First-principles data

r²SCAN on r²SCAN+rVV10 geometries predicts that a surface Ru atom (bonded to 2 H and 9 Ru, and to C of the adsorbate; 0.1 Å above the adsorbate-free surface's top heavy atom) beside intact adsorbed 3-hexyne on Ru(0001) fully covered with fcc-site H (adsorption density 0.99 nm⁻²) (remark: at best metastable, as a reacted form is lower; a bond of the surface opens) has a Bader atomic charge q(Ru) in the electronic ground state of 0.24 e and an atoms-in-molecules (AIM) charge on Ru with the core vacancy present and its charge counted of -0.10 e.